Simulation summary

HSE predicts that calcium on the gallium site neighboring phosphorus on the nitrogen site in GaN (charge 0, spin 1/2, about C3v symmetry, nucleus: Ga with 4 N at 1.94 to 1.95 Å, 4.48 Å from the atom with the most spin, mean of 6 alike) (remark: the isotropic part lacks core polarization) has a principal ⁶⁹Ga hyperfine value (smallest in size) of -4.70 MHz, a principal ⁶⁹Ga hyperfine value (middle in size) of -7.94 MHz and a principal ⁶⁹Ga hyperfine value (largest in size) of -8.31 MHz.
HSE gives beryllium on the gallium site neighboring chlorine on the oxygen site in monoclinic Ga2O3 (charge +1, spin 1/2, on the Ga site with 4 O at a mean 1.84 Å and the O site with 3 Ga at a mean 1.91 Å, about C1 symmetry, nucleus: Ga with 4 O at 1.82 to 1.88 Å, 3.27 Å from the atom with the most spin) (remark: the isotropic part lacks core polarization) a principal ⁶⁹Ga hyperfine value (smallest in size) of -34.1 MHz, a principal ⁶⁹Ga hyperfine value (middle in size) of -35.3 MHz and a principal ⁶⁹Ga hyperfine value (largest in size) of -36.1 MHz.
HSE gives Ga on As's site next to Zn on Ga's site in zinc-blende GaAs in F-43m (charge 0, spin 1/2, about Cs symmetry, nucleus: Ga with 3 Ga at 2.40 to 2.50 Å, part of the defect and with the most spin) (remark: probably depends on the cell's size; the isotropic part lacks core polarization) a principal ⁶⁹Ga hyperfine value (smallest in size) of 36.2 MHz, a principal ⁶⁹Ga hyperfine value (middle in size) of -202 MHz and a principal ⁶⁹Ga hyperfine value (largest in size) of -216 MHz.